Simulation summary

PdCu4Ni2 (space group P-1) was studied in DFT (LDA), where its density of states within about 0.4 eV of the Fermi energy equals 0.924 states/eV per atom.
LaGa3 (space group P63/mmc) was studied in AM05, where its density of states within about 0.4 eV of the Fermi energy equals 0.310 states/eV per atom.